Simulation summary

Ge substituting for As in Cu5SnAs (P4/mmm) (1 in 4) was studied in r2SCAN meta-GGA, where its substitution energy equals 0.21 eV.
A tantalum-for-vanadium substitution in vanadium aluminum carbide MAX phase (P6_3/mmc, hexagonal) (1 in 16) was studied in OFR2 (remark: doubtful: it includes the strain energy of another functional's geometry), where its substitution energy equals 0.28 eV.
Within r2SCAN meta-GGA, Cd substituting for Al in La2Ir4AlSn3 (P-4m2) (1 in 4) is found to have a substitution energy of 1.17 eV.
A copper-for-indium substitution in α′-Ag3In (1 in 8) was studied in r2SCAN+SOC (remark: doubtful), where its substitution energy equals 0.43 eV.
A chromium-for-vanadium substitution in VMo7 (P4/mmm, tetragonal) (1 in 4) was studied in HSE06 hybrid DFT, where its substitution energy equals 1.91 eV.
Within rVV10, Ga substituting for S (site 2 of 3) in HfS3 (P21/m) (1 in 24) is found to have a substitution energy of 0.91 eV.
Sb substituting for Se (site 2 of 3) in Cd2Zn4S3Se3 (Pm) (1 in 6) was studied in HSE06 hybrid DFT (remark: doubtful: it includes the strain energy of another functional's geometry), where its substitution energy equals 2.67 eV.
A tellurium-for-sulfur substitution (site 3 of 5) in ZrSn3S5Se3 (P3m1, trigonal) (1 in 15) was studied in SevenNet-0+D3(BJ) (machine-learned potential), where its substitution energy equals 1.08 eV.